Computed values

compound	symmetry	system	theory	remark	result
Na2SrS2	P-3m1	-	SOGGA	-	mean electron effective mass 0.27 electron masses
Hf2AuIn	I4/mmm	-	PET-OMat-S (machine-learned potential)	-	volume 20.3 Å³ per atom
Co2AgAl	P4/mmm	-	MS0	doubtful: it includes the strain energy of another functional's geometry	formation energy -0.16 eV per atom
Po2Bi2S	-	sheet, two layers, turned 180°, Po over Po	PBEsol+D3	-	computed smallest direct gap 0.605 eV
Zr3N	R-3c	-	SCAN+rVV10	-	density of states within about 0.4 eV of the Fermi level 0.745 states/eV per atom
LaBrClI	Pm	superlattice, 3/3 stacking	DFT (PBEsol)	-	formation energy -2.16 eV per atom
Fe3Ge	Pm-3n	-	r2SCAN meta-GGA	-	computed band gap 0.00 eV
Pb2Sn2TeSSe2	Cm	superlattice, 1/1 stacking	optB88-vdW	doubtful: it includes the strain energy of another functional's geometry	formation energy -0.51 eV per atom
BaMg2Sb2	I4/mmm	-	r²SCAN+D3(BJ)	-	formation energy -0.92 eV per atom
AgCuAlGaSe2Te2	C2	superlattice, 1/1 stacking	PET-OMat-S+D3(BJ) (machine-learned potential)	-	elastic Debye temperature 212.7 K
YLuTa2N4	P-3m1	superlattice, 1/1 stacking	HSE06 hybrid DFT	doubtful: it includes the strain energy of another functional's geometry	formation energy -1.62 eV per atom
Ba2HFI2	P-4m2	1 + 1 superlattice	DFT-LDA	-	computed band gap 3.64 eV
Mg2Ag3Hg	P-3m1	-	r2SCAN meta-GGA	-	volume 18.3 Å³ per atom
In3GaSe2S2	Pm	-	MS0	-	mean electron effective mass 0.25 electron masses
ScTiAu2	Pmm2	superlattice, 3/3 stacking	PBEsol+DMFT	-	computed band gap 0.00 eV
Au2Ga	Pnma	-	DFT-LDA	doubtful: it includes the strain energy of another functional's geometry	formation energy -0.10 eV per atom
Au2InSn	P-6m2	superlattice, 3/3 stacking	HSE06 hybrid DFT	-	formation energy -0.19 eV per atom
Ni2CuAuSn8	P4/mmm	superlattice, 2/2 stacking	MACE-MPA-0 (machine-learned potential)	-	volume 22.9 Å³ per atom
Hf2Ta2InGa	P2/c	2 + 2 superlattice	DFT (PBEsol)	-	volume 18.8 Å³ per atom
Ti2W2Co2CuAg	Pm	superlattice, 2/2 stacking	HSE06 hybrid DFT	-	computed band gap 0.00 eV
TaTe2	P-6m2	-	rVV10	-	density of states within about 0.4 eV of the Fermi level 0.755 states/eV per atom
La2ZrTiSiGe	P2221	superlattice, 1/1 stacking	r2SCAN meta-GGA	-	density 5.915 g/cm³; mean distance to the nearest neighbour 2.906 Å; lattice constant a 6.017 Å; lattice constant b 8.026 Å; lattice constant c 6.017 Å; mean distance from Si to its 4 nearest neighbours 2.765 Å
HfZrRh2Pd2Ag2	Pmmm	superlattice, 1/1 stacking	PET-OMAD-S (machine-learned potential)	-	shear modulus (Hill average) 80.00 GPa; Young's modulus (Hill average) 208.4 GPa; Poisson's ratio (Hill average) 0.303; longitudinal speed of sound in a polycrystal 4.875 km/s; transverse speed of sound in a polycrystal 2.594 km/s; elastic Debye temperature 344.0 K
FeCo2Ni2	P4/n	superlattice, 2/2 stacking	MACE-MPA-0 (machine-learned potential)	-	shear modulus (Hill average) 85.46 GPa; Young's modulus (Hill average) 222.4 GPa; Poisson's ratio (Hill average) 0.301; longitudinal speed of sound in a polycrystal 5.891 km/s; transverse speed of sound in a polycrystal 3.143 km/s; elastic Debye temperature 467.6 K